Computed values

formula	space group	method	v_L (polycrystal) [km/s]	polycrystalline transverse sound velocity [km/s]	elastic-constant Debye temperature T_D [K]	experiment
Ba₂SrIn₃Sn₃H₃	R3	GGA-PBEsol	3.562	2.160	243.3	-
Cu2Ga2Se2TeS	C2	LDA	4.608	2.436	291.8	-
BaRaCaWO₆	F4̄3m	PET-MAD-S 1.6 (machine-learned potential)	4.880	2.682	359.4	-
MgS	F4̄3m	PET-MAD-S 1.6 (machine-learned potential)	6.440	3.167	374.0	-
Sc3OsRuAu	I4/mmm	GGA-PBEsol	4.846	2.571	333.9	-
MgAg4Sn	F-43m	MACE-MPA-0 (machine-learned potential)	3.338	1.535	187.9	-
MgTiFe₄	F4̄3m	PET-OMat-S (machine-learned potential)	5.866	3.537	496.3	-
L12 Pd₃Sn	Pm3̄m	r²SCAN	4.706	2.337	309.2	-
MgCdZn₂Te₃S	Cm	GGA-PBEsol	3.771	1.903	209.0	-
rock-salt CsF	Fm3̄m	PET-OMAD-S (machine-learned potential)	2.909	1.519	170.2	Debye temperature = 245 K (from measurements near half the Debye temperature)
Sc₃Zr₃Ru₃CuPt₂	Imm2	r²SCAN	4.947	2.335	302.6	-
HfZr₂VN₄	Pmmm	GGA-PBEsol	7.231	4.179	620.5	-